1. BaCa₂Cu₂Ge₂ (R3̄m): DFT-r2SCAN size of the Ca NMR quadrupolar coupling CQ 2.16 MHz, maximum calcium nuclear quadrupole resonance (NQR) frequency 0.464 MHz, copper electric field gradient (Vzz) 8.48 ×10²¹ V/m², EFG asymmetry (Cu) 0.00, size of the Cu NMR quadrupolar coupling CQ 45.1 MHz, maximum copper nuclear quadrupole resonance (NQR) frequency 22.6 MHz
2. Zr2Ir2Ga (C2/c): DFT-r2SCAN size of the Ga NMR quadrupolar coupling CQ 16.5 MHz, maximum gallium nuclear quadrupole resonance (NQR) frequency 8.80 MHz
3. RbK₂In₃I₆ (C2/m): r2SCAN+rVV10 size of the K NMR quadrupolar coupling CQ 0.388 MHz, maximum potassium nuclear quadrupole resonance (NQR) frequency 0.194 MHz
4. SrLaFe₂O₆ (R32): r2SCAN+U size of the La NMR quadrupolar coupling CQ 25.7 MHz, maximum lanthanum nuclear quadrupole resonance (NQR) frequency 5.51 MHz, iron electric field gradient (Vzz) 0.43 ×10²¹ V/m², EFG asymmetry (Fe) 0.00
5. BaCo₂Ga₃ (Cmcm): DFT-r2SCAN size of the Co NMR quadrupolar coupling CQ 18.4 MHz, maximum cobalt nuclear quadrupole resonance (NQR) frequency 3.71 MHz
6. TbNi2B2 (C2/c): DFT-r2SCAN size of the B NMR quadrupolar coupling CQ 0.811 MHz, maximum boron nuclear quadrupole resonance (NQR) frequency 0.427 MHz
7. Mg₂CoH₄ (Cmcm): DFT-r2SCAN size of the Co NMR quadrupolar coupling CQ 18.0 MHz, maximum cobalt nuclear quadrupole resonance (NQR) frequency 3.73 MHz
8. La₃BeVS₇ (P6₃): DFT-r2SCAN size of the Be NMR quadrupolar coupling CQ 0.046 MHz, maximum beryllium nuclear quadrupole resonance (NQR) frequency 0.023 MHz, vanadium electric field gradient (Vzz) 3.10 ×10²¹ V/m², EFG asymmetry (V) 0.72, size of the V NMR quadrupolar coupling CQ 3.90 MHz, maximum vanadium nuclear quadrupole resonance (NQR) frequency 0.789 MHz
9. Lu2S3 (R-3c): DFT-r2SCAN size of the S NMR quadrupolar coupling CQ 4.27 MHz, maximum sulfur nuclear quadrupole resonance (NQR) frequency 2.15 MHz
10. CaNi2Si (Cmcm): DFT-r2SCAN size of the Ni NMR quadrupolar coupling CQ 15.2 MHz, maximum nickel nuclear quadrupole resonance (NQR) frequency 8.08 MHz, silicon electric field gradient (Vzz) 3.12 ×10²¹ V/m², EFG asymmetry (Si) 0.09
11. MgZnTe₂ (Pmn2₁): r2SCAN+rVV10 size of the Zn NMR quadrupolar coupling CQ 0.930 MHz, maximum zinc nuclear quadrupole resonance (NQR) frequency 0.258 MHz
12. ZnGa₄Sn (P6/mmm): DFT-r2SCAN size of the Ga NMR quadrupolar coupling CQ 22.6 MHz, maximum gallium nuclear quadrupole resonance (NQR) frequency 11.3 MHz, tin electric field gradient (Vzz) 5.29 ×10²¹ V/m², EFG asymmetry (Sn) 0.00